{"compound": "Ba2SnO4(001)/GaAs(110) heterostructure, coincidence cell 2", "method": "r²SCAN+rVV10 with HSE06 band edges", "valence band offset of Ba2SnO4 with respect to GaAs [eV]": -2.53, "conduction band offset of Ba2SnO4 with respect to GaAs [eV]": 0.588}
{"compound": "2D heterostructure HfNBr/MoSe2", "method": "r²SCAN+rVV10 with HSE06 band edges", "remark": "this method failed a lab check: barrier for holes", "valence band offset of MoSe2 with respect to HfNBr [eV]": 1.38}
{"compound": "TiV3C4", "space_group": "Pm-3m", "method": "r²SCAN", "V/N [Å^3/atom]": 9}
{"compound": "LaH2(110) on a ZnGeAs2(110) substrate", "method": "r²SCAN+rVV10", "remark": "this method failed a lab check: work of separation", "work per unit area to separate the interface into two free surfaces [J m⁻²]": 1.95}
{"compound": "ZnO(10-10) on an InGaN2(010) [wurtzite (10-10)] substrate", "method": "r²SCAN+rVV10", "work per unit area to separate the interface into two free surfaces [J m⁻²]": 2.88, "shortest film–substrate distance [angstrom]": 1.98, "interfacial dipole [eV]": 0.155}
{"compound": "Cs3Rb(SeO3)2", "space_group": "P-3m1", "system": "partner: Ag(111), face: (1 1 0)", "method": "r²SCAN+rVV10", "adhesion energy per unit area on Ag(111) calculated with r2SCAN+rVV10 [J m⁻²]": 0.54, "wetting ratio Wad/2γ with Ag(111) (r²SCAN+rVV10)": 0.23, "γ_int with Ag(111) (r²SCAN+rVV10) [J m⁻²]": 1.05}
{"compound": "GaN/AlxGa1−xN (x = 0.875) interface, strained to AlN (0001)", "method": "HSE06 with spin–orbit coupling", "remark": "this method failed a lab check: barrier for holes", "valence band offset of GaN with respect to Al0.875Ga0.125N [eV]": 0.822}
{"compound": "C2/c Cs2PaF7(20-1) on P4/mbm RbAlF4(111), fit 2", "method": "r²SCAN+rVV10", "work per unit area to separate the interface into two free surfaces [J m⁻²]": 0.746, "shortest film–substrate distance [angstrom]": 1.83, "interfacial dipole [eV]": -0.819}
{"compound": "ErMg(110) contact to Cu2GeS3(010)", "method": "r²SCAN+rVV10 with HSE06 band edges", "remark": "this method failed a lab check: a barrier's change between two metals on one substrate; 4f levels left out", "electron Schottky barrier [eV]": 0.244, "hole Schottky barrier [eV]": 0.986}
{"compound": "K2Se(111)/ErAuSn(110) heterostructure", "method": "r²SCAN+rVV10 with HSE06 band edges", "remark": "4f levels left out", "valence band offset of K2Se with respect to ErAuSn [eV]": -2.65, "conduction band offset of K2Se with respect to ErAuSn [eV]": 0.288}
{"compound": "TiN(100) on a KAs(001) substrate", "method": "r²SCAN+rVV10", "remark": "this method failed a lab check: work of separation", "work per unit area to separate the interface into two free surfaces [J m⁻²]": 0.391}
{"compound": "tetragonal BaTiO3(110) on a Ga7Te10(01-12) substrate", "method": "r²SCAN+rVV10", "work per unit area to separate the interface into two free surfaces [J m⁻²]": 0.811, "shortest film–substrate distance [angstrom]": 1.86, "interfacial dipole [eV]": -1.36}
{"compound": "Cr3Si/Ge(111) contact", "method": "r²SCAN", "γ_int [J m⁻²]": 1.87}
{"compound": "P-6m2 WC(10-10) on P-3m1 SrZn2P2(0001), fit 2", "method": "r²SCAN+rVV10 with HSE06 band edges", "remark": "this method failed a lab check: a barrier's change between two metals on one substrate", "electron Schottky barrier [eV]": 1.23, "hole Schottky barrier [eV]": 0.212}
{"compound": "Al(111) contact to TbVO4(100)", "method": "r²SCAN+rVV10 with HSE06 band edges", "remark": "this method failed a lab check: a barrier's change between two metals on one substrate; 4f levels left out", "electron Schottky barrier [eV]": 0.361, "hole Schottky barrier [eV]": 4.09}
{"compound": "Pt(001)/YOF(0001) (rhombohedral oxyfluoride structure)", "method": "r²SCAN+rVV10 with HSE06 band edges", "electron Schottky barrier [eV]": 4.24}